Computed values

According to transition-state theory on HSE06-D3(BJ)//r2SCAN+rVV10, the reaction O-H* + O-NbF4* → (O)2NbF3* + HF (later ligand exchange; following O-H* + NbF5 → O-NbF4* + HF; the grafted Nb is bonded to one O and one OH of the surface) on amorphous SiO2 surface with an OH density of 4.1 nm⁻² (1.45 nm² surface cell) (remark: r2SCAN+rVV10 missed its lab check on barriers; a lower path may exist; one patch of a glass that a learned potential made; the products lie above the transition state; the saddle may be that of another motion) has a log10 of the rate constant in s⁻¹ at 100 °C of -1.4, a log10 of the rate constant in s⁻¹ at 200 °C of 1.8, a log10 of the rate constant in s⁻¹ at 300 °C of 3.9 and a log10 of the rate constant in s⁻¹ at 400 °C of 5.4.